bixbyite indium sesquioxide (space group Ia-3), lithium substituting for indium, In sublattice position coordinated by 6 O atoms, mean separation 2.19 Å, total spin magnetization 1 μB (charge state -1), 0 μB (charge state -2) by r²SCAN (remark: one charge is never the lowest (negative U)) -> mass-weighted displacement ΔQ between charge states -1 and -2 2.46 amu^½ Å, largest single-atom relaxation between charge states -1 and -2 0.16 Å
amorphous SiO2 with 4.1 OH per nm², reaction O-H* + Ru(PhEt)(Et-chd) → O-Ru(PhEt)(Et-chd·H)* (Ru(PhEt)(Et-chd) = (1-ethyl-1,4-cyclohexadiene)(ethylbenzene)ruthenium), 1.45 nm² cell, gas at 10 Pa by transition-state theory on optB88-vdW//r2SCAN+rVV10 (remark: r2SCAN+rVV10 missed its lab check on sticking probabilities; a higher saddle may lie on the way; a lower path may exist; an approximate top, which may be no true saddle; one patch of a glass that a learned potential made; the adsorbed and transition states count from slightly different forms of the surface; the product can fall back, so it assumes a further step that takes 1 s; the slab has a lower form) -> common logarithm of the net per-site reaction rate in s⁻¹ at 150 °C, competition from other reactions ignored 1.2, common logarithm of the net per-site reaction rate in s⁻¹ at 250 °C, competition from other reactions ignored -0.5, common logarithm of the net per-site reaction rate in s⁻¹ at 350 °C, competition from other reactions ignored -3.0, common logarithm of the net per-site reaction rate in s⁻¹ at 450 °C, competition from other reactions ignored -4.9
Si2H6 adsorbed on the Ru(0001) surface precovered with 11.8 × 10^14 Si atoms/cm², in-plane cell area 1.02 nm² by rev-vdW-DF2 (remark: the layer has a lower arrangement that the search missed) -> Bader net charge Q_ads -0.03 e, work function change upon adsorption, ΔΦ -0.12 eV, highest adsorbate normal-mode frequency (harmonic approximation) 2155 cm⁻¹
BaRu2Ge2 (space group Fddd), r²SCAN geometry, a < b < c setting by PBEsol -> ⟨vF⟩ 3.15 ×10⁵ m/s
Ir(CH2CHCH2)(CO)3* → Ir(CH2CHCH2)(CO)2* + CO* on Si-terminated IrSi(011) (b < a < c) by harmonic transition-state theory on optB88-vdW//rev-vdW-DF2 (remark: the same calculation in rev-vdW-DF2 missed its lab check on barriers) -> log10(k1/s⁻¹), forward step, T = 200 °C 12.7, log10(k1/s⁻¹), forward step, T = 300 °C 13.0, log10(k1/s⁻¹), forward step, T = 400 °C 13.1, 300 °C reverse rate constant per site at unit coverages, log10(k/s⁻¹) 6.2, log10 of the reactive sticking probability at 300 °C 0.0
Ta2Be (space group I4/mcm), (110) surface orientation, [001] transport direction, no grain boundaries, purely diffuse surface scattering by r2SCAN + a Boltzmann size-effect model (remark: not checked against measurements; its bulk resistivity comes from a calculation that missed its lab check) -> square-wire resistivity at 295 K and 5 nm linewidth 35.4 μΩ-cm, square-wire resistivity at 295 K and 10 nm linewidth 29.0 μΩ-cm, square-wire resistivity at 295 K and 20 nm linewidth 25.7 μΩ-cm
a-Si3N4 surface bearing 4.3 NH2 groups and 4.3 NH groups per nm², reaction [C2H3O2]* + Hf(NMe2)4 → NMe2* + [C2H3O2]Hf(NMe2)3 (Hf(NMe2)4 = tetrakis(dimethylamido)hafnium) at a full inhibitor layer of acetic acid (bound by AcOH + NH2* → C2H3O2* + NH3; 4.3 per nm²), A = 1.16 nm² per cell by optB88-vdW//r2SCAN+rVV10 (remark: not checked against measurements; its edge-sharing tetrahedra may be unusually reactive; one patch of a glass that a learned potential made; the slab has a lower form) -> ΔE, separated reactants → adsorbed products -1.49 eV, reaction energy including product desorption, relative to the separated reactants -0.54 eV
amorphous HfO2 with 6.7 OH per nm², reaction Ru(tmm)(CO)3 → Ru(tmm)(CO)2* + CO (Ru(tmm)(CO)3 = tricarbonyl(trimethylenemethane)ruthenium) at a full inhibitor layer of butanethiol (bound by BuSH + OH* → C4H9S* + H2O; 3.3 per nm²), 1.19 nm² cell, gas at 10 Pa by transition-state theory on HSE06-D3(BJ)//r2SCAN+rVV10 (remark: not checked against measurements; a structure isn't fully relaxed; from a constrained structure, not a true saddle; one patch of a glass that a learned potential made; the final products' energy is unknown; with estimated vibrations) -> common logarithm of the net per-site reaction rate in s⁻¹ at 150 °C, competition from other reactions ignored -40.6, common logarithm of the net per-site reaction rate in s⁻¹ at 250 °C, competition from other reactions ignored -32.9, common logarithm of the net per-site reaction rate in s⁻¹ at 350 °C, competition from other reactions ignored -27.7
H-passivated Si0.5Ge0.5(100)-2×1 (one H on every dimer atom) after an uptake of 0.8 HF/nm², recoil ejection of F from the surface, 1.22 nm² slab at 0 K, F launched at 8.212 eV along the outward normal from 0.76 Å below the top atom, 1 bond to substrate Si, single run by r2SCAN molecular dynamics -> largest force drawing F back toward the surface 3.25 eV/Å, vertical rise Δz of F at maximum force 0.89 Å, polar emission angle as the F comes clear of the surface 38 °, surface-parallel component of the F kinetic energy at escape 0.52 eV, kinetic energy of the substrate when F clears the surface 0.53 eV, max atomic displacement (slab atoms, at the time of F escape) 1.17 Å
OH-terminated amorphous Al2O3 (7.2 OH nm⁻²), reaction O-H* + MoCp2H2 → O-MoH(C5H5)2* + H2 (MoCp2H2 = bis(cyclopentadienyl)dihydridomolybdenum), 1.11 nm² surface unit cell, gas-phase pressure of 10 Pa by transition-state theory on r2SCAN+rVV10 (remark: this method missed its lab check on sticking probabilities; one patch of a glass that a learned potential made; the slab has a lower form; with estimated vibrations) -> common logarithm of the net per-site reaction rate in s⁻¹ at 150 °C, competition from other reactions ignored -17.7, common logarithm of the net per-site reaction rate in s⁻¹ at 250 °C, competition from other reactions ignored -14.4, common logarithm of the net per-site reaction rate in s⁻¹ at 350 °C, competition from other reactions ignored -12.2, common logarithm of the net per-site reaction rate in s⁻¹ at 450 °C, competition from other reactions ignored -10.6
layered hexagonal phase of AlN containing magnesium at 33.3% and vanadium at 16.7% of the cation sites, constrained to stay flat, zero stress, one Al24Mg16V8N48 special quasirandom structure (SQS) by HSE06 on r2SCAN+rVV10 geometries (remark: this method missed its lab check) -> calculated energy gap (counting any defect levels) 1.41 eV
InGaZnO4 (space group P2/m), interstitial F next to interstitial F, Ga and Zn ordered in rows, charge -1, spin 1/2, about Cs symmetry, nucleus: O with 2 Zn at 1.91 to 2.04 Å and 2 Ga at 1.93 to 2.05 Å, 2.44 Å from the atom with the most spin, mean of 2 alike by HSE06 (remark: this charge is never the stable one) -> PAW-sphere p spin population of the atom 0.043 electrons
wurtzite AlN with Lu on 16.7% of the cation sites, (0001) film at -2% biaxial strain, one quasi-random Al40Lu8N48 cell, single domain by r2SCAN+rVV10 (remark: not checked against measurements) -> e33 1.36 C/m2, e31 -0.75 C/m2, e15 -0.47 C/m2, e31,f -1.26 C/m2
electron-impact ion-pair formation from gas-phase TiF2(NH3) giving TiF(NH3)⁺ and F⁻ by r2SCAN-D4//ωB97X-D3(BJ) (remark: not checked against measurements) -> thermodynamic threshold energy at 0 K 9.32 eV
clean Cu(111), reaction HfCp(NMe2)3 → Hf(C5H5)(NMe2)2* + NMe2* (HfCp(NMe2)3 = (cyclopentadienyl)tris(dimethylamido)hafnium) at a full inhibitor layer of 2,2,6,6-tetramethyl-3,5-heptanedione (enol) (bound by Hthd → C11H19O2* + ½ H2; 1.3 per nm²), 1.48 nm² surface unit cell, gas-phase pressure of 10 Pa by transition-state theory on rev-vdW-DF2//r2SCAN+rVV10 (remark: not checked against measurements; an unconfirmed saddle; the inhibitors move aside, over an unknown barrier; the product can fall back, so it assumes a further step that takes 1 s; with estimated vibrations) -> common logarithm of the net per-site reaction rate in s⁻¹ at 150 °C, competition from other reactions ignored -34.1, common logarithm of the net per-site reaction rate in s⁻¹ at 250 °C, competition from other reactions ignored -30.9, common logarithm of the net per-site reaction rate in s⁻¹ at 350 °C, competition from other reactions ignored -28.6
product complex of the gas-phase ligand exchange Cu(dmap)2 + AlH3 → CuH(dmap) + AlH2(dmap), doublet; dmap: 1-dimethylamino-2-propoxide by ωB97X-D3(BJ) -> Mayer bond order for the additional inter-reactant O-Al bond 0.59, sum of Hirshfeld atomic charges Σq over the fragment from reactant 1 0.28 e, sum of atomic spin populations over the first reactant 0.72
gas-phase dissociative electron attachment e⁻ + BH2(SiMe3) → BH(SiMe3) + H⁻ by r2SCAN-D4//ωB97X-D3(BJ) (remark: not checked against measurements) -> thermodynamic threshold energy at 0 K 3.40 eV
the gas-phase dissociative ionization e⁻ + RuH2(PF3)2 → RuH(PF3)2⁺ + H + 2 e⁻ by PBE0-D3(BJ)//ωB97X-D3(BJ) (remark: not checked against measurements) -> thermodynamic threshold energy at 0 K 9.99 eV
amorphous Ga-Zn mixed oxide with a molar Ga-to-Zn ratio of 1:5, Ga atom (with a share of the trapped electrons; neighbours O at 1.83, 1.89 and 1.90 Å; nearest metal Zn at 2.60 Å; 1.55 Å from the defect) at an O vacancy (charge 0; the missing O was bonded to 1 Ga and 2 Zn; nearest metals Ga at 1.6 Å, Zn at 1.6 Å, Zn at 1.7 Å, Zn at 3.2 Å and Ga at 3.3 Å) by r²SCAN (remark: such values missed their lab check; a learned potential made the glass) -> ⁷¹Ga quadrupolar coupling constant C_Q -15.4 MHz, asymmetry ηQ of the quadrupole coupling tensor 0.06
rutile titania, hydrogen interstitial by r2SCAN with HSE06 band edges + a polaron self-interaction correction (remark: not checked against measurements) -> zero-phonon line for hole capture in charge state 0 3.21 eV, E_rel (h⁺ capture at q = 0) 0.66 eV, average phonon energy for hole capture in charge state 0 83 meV, lower limit on the Huang–Rhys factor for hole capture by a center of charge 0 8.0, classical NMP hole-capture barrier (initial charge state 0) 2.46 eV, PL band width W(300 K) for hole capture by the 0 state 0.58 eV
CH3C adlayer on the Al/Sc-terminated Al3Sc(111) surface, in-plane cell area 1.16 nm² by rev-vdW-DF2 (remark: the surface itself rearranges; lies above a mixture of thinner and denser layers in rev-vdW-DF2) -> work function at a coverage of 7.7 per nm² 3.73 eV, mean atoms-in-molecules (Bader) net charge per adsorbate at 7.7 per square nanometre -2.03 e
interstitial H near the Si3N4/Si(001) interface, 1.0 Å into Si, measured from interface 1, 1 N bonds (q = +1), 1 Si bonds (q = -1) by HSE06 (remark: one site in one model; a metastable level; this method missed its lab check) -> ε(0/-1) − E_VBM, Si 0.51 eV, EC − Et (0/-1, Si) 0.61 eV, (0/-1) charge transition level above the VBM of amorphous Si3N4 2.03 eV, conduction band minimum of amorphous Si3N4 minus the (0/-1) charge transition level 2.41 eV
Ta2O5 (amorphous), reaction Ta-O + H2O → Ta-OH + H-O of one molecule with one Ta-O bond, one site chosen for a low-lying TS, d(Ta–O) = 1.85 Å, ∠Ta–O–Ta = 134°, 5 O on the attacked Ta, 2 Ta on the leaving O by PBE0-D3(BJ) on r2SCAN+rVV10 geometries (remark: the same calculation in r2SCAN+rVV10 missed its lab check on reaction energies; a learned potential made the glass; other bonds change too; the search is unsure in glasses with a metal; the attacked bond doesn't fully break) -> energy of reaction from the separated gas molecule and glass, negative when energetically favored -0.67 eV
RhCp(CO)2 adsorbed on Rh(111) precovered with 5.1 H per nm², in-plane cell area 1.57 nm² by RPBE//rev-vdW-DF2 (remark: the same calculation in rev-vdW-DF2 missed its lab check on clean surfaces; it may split as it lands) -> ΔE_ads relative to the clean surface (positive = weaker adsorption) 0.09 eV